Compound	Space group	System	Functional	Calculated E<sub>g</sub> (direct) [eV]	expt.
CdS	Pmmn, #59	-	HISS	2.658	CdS (wurtzite, P63mc): band gap 2.42 eV (at Γ)
Th<sub>3</sub>Te<sub>3</sub>H<sub>3</sub>IBr<sub>2</sub>	Cm, #8	-	HISS	3.143	-
HfSn<sub>2</sub>S<sub>4</sub>Se<sub>2</sub>	Cm, #8	biaxial ε<sub>∥</sub> = +1.2%, (001) plane	PBEsol0	2.117	-
MgCdTe<sub>2</sub>	P-4m2, #115	biaxial ε<sub>∥</sub> = +1.2%, (001) plane	evGW0@r²SCAN	2.727	-